{"compound": "delta′-Ti2N", "space_group": "I41/amd", "system": "H substituting for N, 1 in 10", "method": "LDA", "electronic DOS in a window of about ±0.4 eV centered on the Fermi energy [states/eV per atom]": 0.604}
{"compound": "NiFe3B2", "space_group": "Fmm2", "method": "SCAN", "remark": "doubtful: it includes the strain energy of another functional's geometry", "enthalpy of formation [eV atom⁻¹]": -0.28}
{"compound": "Al2Sc3N5", "space_group": "Immm", "method": "PBE", "bulk modulus K [GPa]": 208}
{"compound": "post-perovskite IrCaO3", "system": "neutral O vacancy defect (VO) (5-fold site), 30 atoms per supercell", "method": "PBEsol", "largest displacement magnitude among host-lattice atoms [Å]": 0.118}
{"compound": "Ta3VO10", "space_group": "Pm", "method": "HSE03", "calculated largest spacing between adjacent energy levels near the Fermi level [eV]": 2.628, "calculated energy of the lowest unoccupied state relative to the highest occupied state [eV]": 2.628}
{"compound": "Al6NiCoRu4", "space_group": "Cmmm", "method": "r2SCAN", "remark": "doubtful", "electronic DOS in a window of about ±0.4 eV centered on the Fermi energy [states/eV per atom]": 0.420, "spin polarization around the Fermi energy [%]": -19.38}
{"compound": "AlCo", "space_group": "R-3m", "system": "neutral Al-on-Co antisite defect (AlCo), 32 atoms per supercell", "method": "PBEsol", "electronic DOS in a window of about ±0.4 eV centered on the Fermi energy [states/eV per atom]": 0.844, "spin polarization around the Fermi energy [%]": -25.14, "largest single-site spin moment (m_max) [μ_B]": 0.699}
{"compound": "Hf2N2O", "space_group": "C2/m", "system": "(100) surface plane, film 17.8 angstroms in thickness", "method": "MACE-MPA-0 (machine-learned potential)", "surface energy σ [J m⁻²]": 1.55}
{"compound": "Al2PtRh", "space_group": "P4/mmm", "method": "PET-OMAD-S (machine-learned potential)", "enthalpy of formation [eV atom⁻¹]": -1.02}
{"compound": "GaIn4AsPSb3", "space_group": "Cm", "method": "r²SCAN+rVV10", "remark": "doubtful: the gap is so narrow that the bands may be crossed or inverted", "calculated electronic band gap [eV]": 0.13}
{"compound": "Zn2SSe", "space_group": "P3m1", "system": "(11-20) surface plane, film 5.8 angstroms in thickness", "method": "PBE+D4", "E_vac − E_VBM [eV]": 6.06}
{"compound": "InAlSc2N4", "space_group": "Cmmm", "method": "SevenNet-l3i5 (machine-learned potential)", "G_VRH [GPa]": 117.4, "E_Hill [GPa]": 294.3, "highest zone-center phonon frequency of the computed cell [cm^-1]": 629.7, "mixing energy relative to Sc3InN4 and Al3InN4 in the Cmmm structure [meV per atom]": 15.09}